Simulation summary

According to harmonic transition-state theory on r2SCAN+rVV10//rev-vdW-DF2, cyclo[C(O)CCHCHCHCHCHCH]* → cyclo[C(O)CCCHCHCHCHCH]* + H* on Cu(111) (remark: the same calculation in rev-vdW-DF2 missed its lab check on barriers) has a log10 of the forward rate constant in s⁻¹ (200 °C) of 0.3, a log10 of the forward rate constant in s⁻¹ (300 °C) of 2.7, a log10 of the forward rate constant in s⁻¹ (400 °C) of 4.4 and a log10 of the backward rate constant in s⁻¹ (300 °C, per site at unit coverages) of 6.0.

At the DD-r2SCAN level, nitrogen in an interstitial position in monoclinic hafnium oxide (P2₁/c, No. 14) (M_tot = 0 μ_B at q = +1, M_tot = 1 μ_B at q = 0, metastable state at q = 0) (remark: depends on the cell's size; the host also self-traps holes; such values missed their lab check) shows a vertical emission energy if radiative (hole capture at charge 0) of 5.00 eV.

According to DD-r2SCAN, the vacancy–boron complex (V_{Si}–B_{Si}) in diamond cubic silicon (net magnetization 1 μB (q = 0), 2 μB (q = -1)) (remark: the spin is unsure; the carrier changes its orbital on the way; from an extrapolated curve; such barriers missed their lab check, and real ones can be far lower) has a classical capture barrier from the configuration-coordinate curves (electron capture at charge 0) of 0.07 eV.

According to RPBE//rev-vdW-DF2, the reaction CCH2CHC* → CCHCHC* + H* on Ir(111) (remark: not checked against measurements) has a reaction energy (each species adsorbed separately) of -0.02 eV.